Ba2La3Cr3Ti2O15 (Cmmm) was studied in r2SCAN+U, where its mean Bader charge on barium atoms equals 1.56 e, its mean Bader charge on lanthanum atoms equals 2.17 e, its mean Bader charge on chromium atoms equals 1.87 e, its mean Bader charge on titanium atoms equals 2.36 e and its mean Bader charge on oxygen atoms equals -1.33 e.
Within r2SCAN+U, triclinic Pu3ZnBa4O12 (No. 2) is found to have a mean Bader charge on barium atoms of 1.59 e, a mean Bader charge on zinc atoms of 1.35 e, a mean Bader charge on plutonium atoms of 2.48 e and a mean Bader charge on oxygen atoms of -1.26 e.
monoclinic Pd7La3Sb4 (No. 12) was studied in r2SCAN, where its mean Bader charge on lanthanum atoms equals 1.59 e, its mean Bader charge on palladium atoms equals -0.55 e and its mean Bader charge on antimony atoms equals -0.24 e.
Within r2SCAN, CuMg3O4 (Pm-3m) is found to have a mean Bader charge on copper atoms of 1.07 e, a mean Bader charge on magnesium atoms of 1.75 e and a mean Bader charge on oxygen atoms of -1.58 e.
monoclinic Ga4Pt2Ti3 (No. 12) was studied in r2SCAN, where its mean Bader charge on titanium atoms equals 1.30 e, its mean Bader charge on platinum atoms equals -1.75 e and its mean Bader charge on gallium atoms equals -0.10 e.
Within r2SCAN, hexagonal BaGa12O19 (barium hexagallate) (No. 186) is found to have a mean Bader charge on barium atoms of 1.61 e, a mean Bader charge on gallium atoms of 1.99 e and a mean Bader charge on oxygen atoms of -1.34 e.
Within r2SCAN+rVV10, Eu4Bi3 (I-43d) is found to have a mean Bader charge on europium atoms of 1.28 e and a mean Bader charge on bismuth atoms of -1.71 e.
monoclinic In4Ba3Ge2 (No. 12) was studied in r2SCAN, where its mean Bader charge on barium atoms equals 1.25 e, its mean Bader charge on indium atoms equals -0.42 e and its mean Bader charge on germanium atoms equals -1.03 e.
orthorhombic Sn3NiSc (No. 65) was studied in r2SCAN, where its mean Bader charge on scandium atoms equals 1.51 e, its mean Bader charge on nickel atoms equals -0.71 e and its mean Bader charge on tin atoms equals -0.27 e.
Within r2SCAN, monoclinic Ru2Sr2P2N (No. 12) is found to have a mean Bader charge on strontium atoms of 1.40 e, a mean Bader charge on ruthenium atoms of 0.09 e, a mean Bader charge on phosphorus atoms of -0.85 e and a mean Bader charge on nitrogen atoms of -1.30 e.
trigonal RhCa2C2 (No. 164) was studied in r2SCAN, where its mean Bader charge on calcium atoms equals 1.39 e, its mean Bader charge on rhodium atoms equals -0.97 e and its mean Bader charge on carbon atoms equals -0.90 e.
ZnSc4Se2S (P2/m) was studied in r2SCAN, where its mean Bader charge on zinc atoms equals -1.78 e, its mean Bader charge on scandium atoms equals 1.58 e, its mean Bader charge on selenium atoms equals -1.47 e and its mean Bader charge on sulfur atoms equals -1.59 e.
Within r2SCAN, hexagonal In2RhY6 (No. 189) is found to have a mean Bader charge on yttrium atoms of 1.27 e, a mean Bader charge on rhodium atoms of -3.12 e and a mean Bader charge on indium atoms of -2.25 e.
trigonal YCeO2S (No. 156) was studied in r2SCAN, where its mean Bader charge on cerium atoms equals 2.02 e, its mean Bader charge on yttrium atoms equals 2.17 e, its mean Bader charge on oxygen atoms equals -1.40 e and its mean Bader charge on sulfur atoms equals -1.39 e.
monoclinic Re3CsS4Br2 (No. 14) was studied in r2SCAN+rVV10, where its mean Bader charge on cesium atoms equals 0.86 e, its mean Bader charge on rhenium atoms equals 0.99 e, its mean Bader charge on sulfur atoms equals -0.68 e and its mean Bader charge on bromine atoms equals -0.56 e.
Within r2SCAN+U, cubic HfFeSr2O6 (No. 225) is found to have a mean Bader charge on strontium atoms of 1.64 e, a mean Bader charge on iron atoms of 2.00 e, a mean Bader charge on hafnium atoms of 2.62 e and a mean Bader charge on oxygen atoms of -1.32 e.
AsTe3 (R-3m) was studied in r2SCAN+rVV10, where its mean Bader charge on arsenic atoms equals -0.05 e and its mean Bader charge on tellurium atoms equals 0.02 e.
Within r2SCAN, orthorhombic RhNb3C (No. 63) is found to have a mean Bader charge on niobium atoms of 1.19 e, a mean Bader charge on rhodium atoms of -1.61 e and a mean Bader charge on carbon atoms of -1.95 e.
Within r2SCAN, tetragonal InRh4Ca2Ge3 (No. 115) is found to have a mean Bader charge on calcium atoms of 1.44 e, a mean Bader charge on rhodium atoms of -0.85 e, a mean Bader charge on indium atoms of 0.46 e and a mean Bader charge on germanium atoms of 0.01 e.
hexagonal SnTi4C2P (No. 187) was studied in r2SCAN, where its mean Bader charge on titanium atoms equals 1.57 e, its mean Bader charge on tin atoms equals -0.87 e, its mean Bader charge on carbon atoms equals -2.04 e and its mean Bader charge on phosphorus atoms equals -1.34 e.
Within r2SCAN, monoclinic Ni3CaP2 (No. 12) is found to have a mean Bader charge on calcium atoms of 1.38 e, a mean Bader charge on nickel atoms of 0.02 e and a mean Bader charge on phosphorus atoms of -0.72 e.
Within r2SCAN, tetragonal CuAgOTe (No. 129) is found to have a mean Bader charge on silver atoms of 0.18 e, a mean Bader charge on copper atoms of 1.13 e, a mean Bader charge on oxygen atoms of -1.12 e and a mean Bader charge on tellurium atoms of -0.20 e.
triclinic C7H4O2ClF (No. 2) was studied in r2SCAN+rVV10, where its mean Bader charge on carbon atoms equals 0.33 e, its mean Bader charge on hydrogen atoms equals 0.25 e, its mean Bader charge on oxygen atoms equals -1.24 e, its mean Bader charge on chlorine atoms equals -0.19 e and its mean Bader charge on fluorine atoms equals -0.69 e.
monoclinic Au6MnMg3 (No. 11) was studied in r2SCAN, where its mean Bader charge on magnesium atoms equals 1.63 e, its mean Bader charge on manganese atoms equals 0.94 e and its mean Bader charge on gold atoms equals -0.97 e.
monoclinic Y6BSe5 (No. 12) was studied in r2SCAN, where its mean Bader charge on yttrium atoms equals 1.72 e, its mean Bader charge on boron atoms equals -2.58 e and its mean Bader charge on selenium atoms equals -1.55 e.
Within r2SCAN, rhombohedral Pt2NiLa (No. 166) is found to have a mean Bader charge on lanthanum atoms of 1.55 e, a mean Bader charge on nickel atoms of 0.07 e and a mean Bader charge on platinum atoms of -0.81 e.
monoclinic Cu3CoP4O16 (No. 6) was studied in r2SCAN+U, where its mean Bader charge on copper atoms equals 1.43 e, its mean Bader charge on cobalt atoms equals 1.84 e, its mean Bader charge on phosphorus atoms equals 3.87 e and its mean Bader charge on oxygen atoms equals -1.35 e.
Within r2SCAN, ZnAl4 (I4/m) is found to have a mean Bader charge on zinc atoms of -0.56 e and a mean Bader charge on aluminum atoms of 0.14 e.
tetragonal AlScCa2O (No. 123) was studied in r2SCAN, where its mean Bader charge on calcium atoms equals 1.29 e, its mean Bader charge on scandium atoms equals 1.33 e, its mean Bader charge on aluminum atoms equals -2.36 e and its mean Bader charge on oxygen atoms equals -1.55 e.
Within r2SCAN+rVV10, triclinic C13H15N3O2S (No. 2) is found to have a mean Bader charge on carbon atoms of 0.19 e, a mean Bader charge on hydrogen atoms of 0.08 e, a mean Bader charge on oxygen atoms of -1.39 e, a mean Bader charge on nitrogen atoms of -1.35 e and a mean Bader charge on sulfur atoms of 3.16 e.
Rb5Se3 (I4/m) was studied in r2SCAN+rVV10, where its mean Bader charge on rubidium atoms equals 0.76 e and its mean Bader charge on selenium atoms equals -1.27 e.
Within r2SCAN, monoclinic Al3InSr2 (No. 8) is found to have a mean Bader charge on strontium atoms of 1.28 e, a mean Bader charge on indium atoms of -1.21 e and a mean Bader charge on aluminum atoms of -0.45 e.